crystal	symmetry	functional	calculated least direct gap [eV]	observed
mercury chloride (HgCl2)	Pnma	HSEsol	4.21	band gap 4.4 eV
Ag2GeIn2Se6	Cc	HSE06 hybrid DFT	1.48	optical gap 1.59 eV (single crystal, 200 K)